Computed values

Within r2SCAN+SOC, Ba3GdInS6 (R-3c) is found to have a magnetic anisotropy constant of -0.16 MJ/m³ and a magnetic anisotropy energy of -0.30 meV per magnetic atom.
Within r2SCAN+SOC, Ba2CoZn4 (I4/mmm) is found to have a magnetic anisotropy constant of 0.0025 MJ/m³ and a magnetic anisotropy energy of 0.0030 meV per magnetic atom.
TiMnRu2 (Fm-3m) was studied in r2SCAN+SOC, where its magnetic anisotropy constant equals 0.68 MJ/m³ and its magnetic anisotropy energy equals 0.24 meV per magnetic atom.
Within r2SCAN+SOC, Mn4ZnGeN2 (P-6m2) is found to have a magnetic anisotropy constant of 0.36 MJ/m³ and a magnetic anisotropy energy of 0.055 meV per magnetic atom.
NiPt2 (Cmcm) was studied in r2SCAN+SOC, where its magnetic anisotropy constant equals 2.76 MJ/m³, its magnetic anisotropy energy equals 0.72 meV per magnetic atom, its magnetic anisotropy field equals 16 T, its magnetic hardness parameter equals 4.34 and its bound on the energy product equals 37 kJ/m³.
LaCo2Al3 (Cmcm) was studied in r2SCAN+SOC, where its magnetic anisotropy constant equals 0.080 MJ/m³ and its magnetic anisotropy energy equals 0.025 meV per magnetic atom.
Cr2CoB2 (P4/mbm) was studied in r2SCAN+SOC, where its magnetic anisotropy constant equals -0.33 MJ/m³ and its magnetic anisotropy energy equals -0.031 meV per magnetic atom.
Fe2Rh (I4/mmm) was studied in r2SCAN+SOC, where its magnetic anisotropy constant equals 0.090 MJ/m³, its magnetic anisotropy energy equals 0.011 meV per magnetic atom, its magnetic anisotropy field equals 0.11 T, its magnetic hardness parameter equals 0.16 and its bound on the energy product equals 171 kJ/m³.
Within r2SCAN+SOC, CaMn2HfO6 (R3) is found to have a magnetic anisotropy constant of -0.0063 MJ/m³ and a magnetic anisotropy energy of -0.0023 meV per magnetic atom.
Within r2SCAN+SOC, Co2ZnAl3 (P4/mmm) is found to have a magnetic anisotropy constant of -0.029 MJ/m³ and a magnetic anisotropy energy of -0.0068 meV per magnetic atom.
La3MnN5 (I4/mcm) was studied in r2SCAN+SOC, where its magnetic anisotropy constant equals 0.066 MJ/m³ and its magnetic anisotropy energy equals 0.055 meV per magnetic atom.
YMn6Ge6 (P6/mmm) was studied in r2SCAN+SOC, where its magnetic anisotropy constant equals -0.050 MJ/m³ and its magnetic anisotropy energy equals -0.0099 meV per magnetic atom.
NiPd4Ag (P4/mmm) was studied in r2SCAN+SOC, where its magnetic anisotropy constant equals -0.46 MJ/m³ and its magnetic anisotropy energy equals -0.25 meV per magnetic atom.
NbNi5Pt6 (Cmmm) was studied in r2SCAN+SOC, where its magnetic anisotropy constant equals 1.35 MJ/m³, its magnetic anisotropy energy equals 0.28 meV per magnetic atom, its magnetic anisotropy field equals 10 T, its magnetic hardness parameter equals 4.00 and its bound on the energy product equals 21 kJ/m³.
MnPt2Cu (I4/mmm) was studied in r2SCAN+SOC, where its magnetic anisotropy constant equals 4.71 MJ/m³ and its magnetic anisotropy energy equals 1.7 meV per magnetic atom.
Within r2SCAN+SOC, Sc6Fe2Zn (Immm) is found to have a magnetic anisotropy constant of 0.0006 MJ/m³ and a magnetic anisotropy energy of 0.0003 meV per magnetic atom.